Simulation summary

1. C_O near the a-Al<sub>2</sub>O<sub>3</sub>/a-In<sub>3</sub>GaZn<sub>2</sub>O<sub>8</sub> interface, 0.3 Å deep in a-Al<sub>2</sub>O<sub>3</sub>, measured from interface 1: TASK (remark: one site in one model; a metastable level in HSE06; the same calculation in HSE06 missed its lab check) transition level above valence band of amorphous In3GaZn2O8 (-1/-2) 0.70 eV
2. Zn_Hf near the a-HfO<sub>2</sub>/a-In<sub>3</sub>GaZn<sub>2</sub>O<sub>8</sub> interface, interface 2, depth 2.5 Å into a-HfO<sub>2</sub>, 7 oxygen neighbors: DFT (r2SCAN) (remark: one site in one model; a metastable level in HSE06; the same calculation in HSE06 missed its lab check) transition level above valence band of amorphous In3GaZn2O8 (-1/-2) 0.34 eV